First-principles data

interstitial H in amorphous In-Zn oxide (In:Zn = 1:1), 162-atom sample no. 6, Fermi level at the conduction band minimum, against ½H2 by HISS (remark: a learned potential made the glass; not checked against measurements; the trap may ionise in a larger cell) -> formation energy E_f at the most favorable site for OH with two neighboring trapped electrons at charge -1 -0.11 eV
H at an interstitial site in amorphous Ga-Zn oxide (Ga:Zn = 5:1 at. ratio), 174-atom sample no. 6, Fermi level at the conduction band minimum, against ½H2 by HSE06 (relaxed in HSE06) (remark: a learned potential made the glass; not checked against measurements; includes a lasting rearrangement of the glass) -> formation energy E_f at the most favorable site for OH with two neighboring trapped electrons at charge -1 -0.17 eV
oxygen vacancy in amorphous In–Ga–Zn–O (In:Ga:Zn = 1:4:1), 174-atom sample no. 3, Fermi level at the conduction band minimum, against ½O2 by r2SCAN (remark: a learned potential made the glass; not checked against measurements) -> formation energy E^f[X^q] of the lowest-energy site, q = +2 2.74 eV, formation energy E^f[X^q] of the lowest-energy site, q = 0 2.85 eV
oxygen vacancy in amorphous mixed Ga–Zn oxide, metal ratio Ga:Zn = 2:1, 168-atom sample no. 3, Fermi level at the conduction band minimum, against ½O2 by r2SCAN (remark: a learned potential made the glass; not checked against measurements) -> formation energy E^f[X^q] of the lowest-energy site, q = +2 2.79 eV, formation energy E^f[X^q] of the lowest-energy site, q = 0 3.12 eV
oxygen vacancy in amorphous In–Ga–Zn–O (In:Ga:Zn = 1:2:1), 171-atom sample no. 8, Fermi level at the conduction band minimum, against ½O2 by HSE06 (remark: a learned potential made the glass; not checked against measurements) -> formation energy E^f[X^q] of the lowest-energy site, q = 0 2.51 eV
oxygen vacancy in amorphous mixed Ga–Zn oxide, metal ratio Ga:Zn = 1:1, mean over samples, Fermi level at the conduction band minimum, against ½O2 by DD-PBE0 (remark: a learned potential made the glass; not checked against measurements) -> formation energy E^f[X^q] of the lowest-energy site, q = +2 4.17 eV, formation energy E^f[X^q] of the lowest-energy site, q = 0 3.00 eV
hydrogen interstitial in melt-quenched amorphous InGaZnO4 (270 K/ps), 168-atom sample no. 5, Fermi level at the conduction band minimum, against ½H2 by HSE06 (relaxed in HSE06) (remark: a learned potential made the glass; not checked against measurements) -> formation energy E^f[X^q] of the lowest-energy site, q = +1 -0.96 eV, E_form at the most stable site (q = -1, hydride only for q = -1) 0.21 eV
H interstitial in amorphous In-Ga-Zn-O (In:Ga:Zn = 10:1:1), 177-atom sample no. 6, Fermi level at the conduction band minimum, against ½H2 by HISS (remark: a learned potential made the glass; not checked against measurements) -> formation energy E^f[X^q] of the lowest-energy site, q = +1 -1.24 eV, E_form at the most stable site (q = -1, hydride only for q = -1) 0.25 eV
interstitial H in amorphous In-Ga-Zn oxide (In:Ga:Zn = 5:1:3), 168-atom sample no. 4, Fermi level at the conduction band minimum, against ½H2 by HSE06 (remark: a learned potential made the glass; not checked against measurements) -> formation energy E^f[X^q] of the lowest-energy site, q = +1 -1.33 eV, E_form at the most stable site (q = -1, hydride only for q = -1) 0.99 eV
an O vacancy in amorphous In-Ga-Zn oxide (In:Ga:Zn = 3:1:2), 168-atom sample no. 4, Fermi level at the conduction band minimum, against ½O2 by HISS (remark: a learned potential made the glass; not checked against measurements; corrected for the glass's own relaxation) -> formation energy E^f[X^q] of the lowest-energy site, q = +2 2.03 eV, formation energy E^f[X^q] of the lowest-energy site, q = 0 2.04 eV
oxygen vacancy in amorphous mixed In–Ga oxide, metal ratio In:Ga = 2:1, mean over samples, Fermi level at the conduction band minimum, against ½O2 by HISS (remark: a learned potential made the glass; not checked against measurements) -> formation energy E^f[X^q] of the lowest-energy site, q = +2 2.09 eV, formation energy E^f[X^q] of the lowest-energy site, q = 0 2.70 eV
H interstitial in amorphous In-Ga-Zn-O (In:Ga:Zn = 2:1:2), 161-atom sample no. 4, Fermi level at the conduction band minimum, against ½H2 by HSE06 (relaxed in HSE06) (remark: a learned potential made the glass; not checked against measurements) -> E_form at the most stable site (q = -1, hydride only for q = -1) 0.82 eV
H at an interstitial site in amorphous Ga-Zn oxide (Ga:Zn = 1:2 at. ratio), 156-atom sample no. 5, Fermi level at the conduction band minimum, against ½H2 by HISS (remark: a learned potential made the glass; not checked against measurements; includes a lasting rearrangement of the glass) -> formation energy E_f at the most favorable site for OH with two neighboring trapped electrons at charge -1 -0.75 eV
interstitial H in amorphous Ga-Zn oxide (Ga:Zn = 1:5), 150-atom sample no. 5, Fermi level at the conduction band minimum, against ½H2 by HSE06 (relaxed in HSE06) (remark: a learned potential made the glass; not checked against measurements; includes a lasting rearrangement of the glass) -> formation energy E_f at the most favorable site for OH with two neighboring trapped electrons at charge -1 -0.02 eV
H at an interstitial site in amorphous In-Zn oxide (In:Zn = 1:3 at. ratio), 153-atom sample no. 5, Fermi level at the conduction band minimum, against ½H2 by r2SCAN (remark: a learned potential made the glass; not checked against measurements) -> formation energy E^f[X^q] of the lowest-energy site, q = +1 -1.49 eV, E_form at the most stable site (q = -1, hydride only for q = -1) 1.30 eV, formation energy E_f at the most favorable site for OH with two neighboring trapped electrons at charge -1 0.51 eV
H interstitial in amorphous In-Ga-Zn-O (In:Ga:Zn = 5:1:6), 162-atom sample no. 3, Fermi level at the conduction band minimum, against ½H2 by r2SCAN (remark: a learned potential made the glass; not checked against measurements) -> formation energy E^f[X^q] of the lowest-energy site, q = +1 -1.62 eV, E_form at the most stable site (q = -1, hydride only for q = -1) 0.82 eV